We ran detailed balance with unit sticking on optB88-vdW//rev-vdW-DF2 on iPr-dad adsorbed on Ni/Si-terminated NiSi(010) (axes b < a < c) (iPr-dad: 1,4-diisopropyl-1,4-diazabutadiene) (remark: the same calculation in rev-vdW-DF2 missed its lab check on binding energies) and found that its log10 of the desorption rate constant in s⁻¹ (200 °C) is -14.7, its log10 of the desorption rate constant in s⁻¹ (300 °C) is -8.7 and its log10 of the desorption rate constant in s⁻¹ (400 °C) is -4.5.
When substitutional Sb on the Ta site in amorphous Ta50Si20N30 (average over sites) is calculated with PBEsol on r²SCAN geometries (remark: not checked against measurements; a learned potential made the glass; sites were chosen for an easy hop of the host's atom), the barrier to hop into a neighbouring Ta vacancy is 0.35 eV.
We ran r²SCAN with HSE06 band edges on Er at the Zr position (Er_Zr) in monoclinic ZrO2 (space group P21/c) (remark: a further charge may be stable; this method missed its lab check) and found that its highest stable charge is 1 e and its lowest stable charge is -1 e.
When a Cr atom (in C4CrO4; bonded to 4 C, and to 3 Ir of the surface) of reacted Cr(CO)6 (split into C4CrO4 (on Ir), CO2 (with O from the slab, with no bond to the surface) and CO (on Ir)) on (2×2)-O_fcc/Ir(111) at θ_O = 0.25 (0.98 nm⁻² coverage) is calculated with r²SCAN on r²SCAN+rVV10 geometries (remark: other products may be lower), the Bader charge of Cr (ground state) is 1.16 e, the Bader charge of Cr (with the core hole, counting its charge) is 0.91 e and the adsorbate's gain of Bader electrons with the core hole (which overstates the charge transfer) is 0.97.
We ran PBEsol on the band of the bend of OH bonded to two Sr (mixed with the Ti-O stretch of OH bonded to two Sr and Ti; skeletal bend at OH bonded to two Sr and Ti; 5 modes per cell) on hydroxylated tetragonal SrTiO3(001), SrO-ended, with 3.3 OH that bridge two Sr and 3.3 lattice OH per nm² (cell area 1.2 nm²) (remark: not checked against measurements; the real surface's full reconstruction is left out) and found that its infrared intensity (per cell, field normal to the surface) is 0.1 km/mol.
We ran PBEsol on HSE06 geometries on a defect pair of Al at the Si position and Ti at the Si position (Al_Si–Ti_Si) in β-Si3N4 (space group P63/m) (charge 0, spin 1/2, about C1 symmetry, nucleus: Si with 4 N at 1.72 to 1.77 Å, 1.77 Å from the atom with the most spin, the higher in isotropic coupling's size of 2 such) and found that its net spin on the atom (in its Voronoi cell) is 0.001 electrons.
When a surface Ta atom (bonded to 10 Ta, and to O of the adsorbate; 0.1 Å above the adsorbate-free surface's top heavy atom; one of 3 alike) beside reacted N2O (split into N2 (on Ta) and O (on Ta)) on adsorbate-free Ta (110) facet (0.81 nm⁻² coverage) is calculated with r²SCAN ΔSCF on r²SCAN+rVV10 geometries (remark: other products may be lower), the core-level Ta 4f7/2 binding energy (from the Fermi level, calibrated to one measured line) is 22.36 eV, the core-level Ta 4f7/2 binding-energy shift (relative to the substrate's own line) is 0.79 eV, the initial-state part of the Ta 4f7/2 shift (relative to the substrate's own line) is 0.83 eV and the final-state (screening) part of the Ta 4f7/2 shift (relative to the substrate's own line) is -0.04 eV.
When an adsorbed Mn5 cluster on otherwise adsorbate-free wurtzite ZnO(10-10) (unreacted on the surface) is calculated with PBEsol (remark: the same calculation in r2SCAN+rVV10 missed its lab check; the flat form isn't level), the energy of the heaped or upright form less the flat-lying form is 0.12 eV.